First-principles data

* CdPbSiSe4 [Fdd2, orthorhombic]: r²SCAN+rVV10 ΔH_f -0.62 eV per atom